Simulation summary

α-cristobalite SiO2(101) with 4.9 single silanols per nm², reaction O-AlH2(NMe3)* + NH3 → O-AlH(NH2)(NMe3)* + H2 (co-reactant's ligand exchange; following O-H* + AlH3(NMe3) → O-AlH2(NMe3)* + H2; the grafted Al is bonded to one O of the surface), 1.63 nm² cell by HSE06-D3(BJ)//r2SCAN+rVV10 (remark: r2SCAN+rVV10 missed its lab check on barriers; a barrierless path may exist) → reaction barrier with respect to the adsorbed initial state 0.50 eV, E$_{TS}$ relative to the separated reactants -0.11 eV, transition-state energy relative to the adsorbed products 0.84 eV
β-Si$_{3}$N$_{4}$(0001) with Cl and NH coverages of 6.0 and 6.0 nm⁻², etch step (*N)SiCl3 + HCl(g) + H2O(g) → *NH + H2O(g) + SiCl4(g) (HCl breaking the last Si-N back bond, with H2O as the proton's relay; once the site has reacted with 2 HCl), in-plane cell area of 1.50 nm² by HSE06-D3(BJ)//r2SCAN+rVV10 (remark: r2SCAN+rVV10 missed its lab check on barriers; includes the strain of a crowded layer) → activation energy E$_{a}$ with respect to the adsorbed reactant state 1.56 eV, barrier height relative to the separated reactants 0.94 eV, transition-state energy relative to the adsorbed products 2.77 eV, overall activation energy (maximum energy rise from any state to any later state, desorption included) 1.56 eV
Si(100)-(2×1), with one OH and one H on each dimer, and every OH on the same side of the row, reaction O-H* + O-SiH(NMe2)2* → (O)2SiH(NMe2)* + HNMe2 (later ligand exchange; following O-H* + SiH(NMe2)3 → O-SiH(NMe2)2* + HNMe2; the grafted Si is bonded to one O of the surface), 1.18 nm² cell by rev-vdW-DF2//r2SCAN+rVV10 (remark: r2SCAN+rVV10 missed its lab check on barriers; may be largely strain) → barrier height ΔE‡ 0.84 eV, transition-state energy relative to the adsorbed products 0.80 eV
Ge(111) surface with each topmost Ge atom bonded to one F atom, etch step (*Ge)GeF3 + H2O(g) → *GeH + GeF3(OH)(g) (H2O breaking the last Ge-Ge back bond; once the site has reacted with 2 F2), in-plane cell area of 1.25 nm² by HSE06-D3(BJ)//r2SCAN+rVV10 (remark: r2SCAN+rVV10 missed its lab check on barriers; a higher saddle may lie on the way; an adsorbed atom starts beneath the surface; other bonds change too) → activation energy E$_{a}$ with respect to the adsorbed reactant state 0.83 eV, barrier height relative to the separated reactants 0.23 eV, overall activation energy (maximum energy rise from any state to any later state, desorption included) 0.83 eV
otherwise clean GaAs(111)B-2×2, reaction C(CH3)3* → H* + CH2C(CH3)2(g) (β-hydride elimination; the group's β H atom goes to the As atom that bore the alkyl) at two atoms of one trimer (As-C(CH3)3 and bare As), surface supercell of 1.66 nm² by rev-vdW-DF2//r2SCAN+rVV10 (remark: not checked against measurements; other bonds change too) → barrier height with respect to the start of the path 1.22 eV, barrier for the back reaction of the adsorbed products 0.45 eV
amorphous Al2SiO5, reaction Si-O + HCl → Si-Cl + H-O of one molecule with one Si-O bond, at one 1.61 Å bond picked as typical, with the attacked Si bonded to 4 O, and the leaving O to 2 Si at an angle of 144° to the bond by r2SCAN on r2SCAN+rVV10 geometries (remark: barely checked against measurements; a learned potential made the glass; other bonds change too; probably about 0.2 eV too low, to judge by coupled cluster on molecules; the search is unsure in glasses with a metal; includes the molecule's move from another atom, where it may react more easily) → E$_{act}$ with respect to the molecule's most favorable state next to the bond 2.80 eV
amorphous HfO2 with 6.7 OH per nm², reaction O-H* + ZnEt2 → O-ZnEt* + C2H6 (first ligand exchange), 1.19 nm² cell by ωB97M-V//r2SCAN+rVV10 (remark: r2SCAN+rVV10 missed its lab check on barriers; one patch of a glass that a learned potential made) → energy barrier measured from the adsorbed state 0.83 eV, transition state energy with respect to the isolated reactants -0.26 eV, barrier for the back reaction of the adsorbed products 1.96 eV, overall activation energy, largest rise from any state to a later one, with desorption included 0.83 eV
Ta$_{3}$N$_{5}$ (amorphous), reaction Ta-N + NH3 → Ta-NH2 + H-N of one molecule with one Ta-N bond, one typical reaction site, bond length 2.06 Å, first shell of the attacked Ta: 5 N, of the leaving N: 4 Ta at 100°, 112° and 134° to the bond by PBE0-D3(BJ) on r2SCAN+rVV10 geometries (remark: barely checked against measurements; a learned potential made the glass; other bonds change too; probably about 0.2 eV too low, to judge by coupled cluster on molecules; the search is unsure in glasses with a metal; includes the molecule's move from another atom, where it may react more easily; the attacked bond doesn't fully break) → E$_{act}$ with respect to the molecule's most favorable state next to the bond 1.57 eV
hydroxylated (010) surface of β-Ga$_{2}$O$_{3}$ with terminal and bridging OH densities of 5.8 and 5.8 nm⁻², respectively, reaction O-H* + GaBr3 → O-GaBr2* + HBr (first ligand exchange), surface supercell of 1.37 nm² by HSE06-D3(BJ)//r2SCAN+rVV10 (remark: r2SCAN+rVV10 missed its lab check on barriers; a lower path may exist; the saddle may be that of another motion) → energy barrier measured from an intermediate 0.93 eV, transition state energy with respect to the isolated reactants -1.08 eV, backward barrier from an intermediate 0.80 eV
amorphous Hf2Si2O5N2, reaction Si-O + HBr → Si-Br + H-O of one molecule with one Si-O bond, at one 1.6 Å bond picked for a low transition state and for a low product, with the attacked Si bonded to 3 O and 1 N, and the leaving O to 1 Si and 1 Hf at an angle of 137° to the bond by r2SCAN+rVV10 (remark: barely checked against measurements; a learned potential made the glass; other bonds change too; probably about 0.2 eV too low, to judge by coupled cluster on molecules; the search is unsure in glasses with a metal; the highest of 2 saddles; includes the molecule's move from another atom, where it may react more easily; the attacked bond doesn't fully break) → E$_{act}$ with respect to the molecule's most favorable state next to the bond 0.41 eV